DFT results

GGA-PBEsol run on V6BiSb3 [R3m] finished: formation energy per atom = -0.11 eV atom⁻¹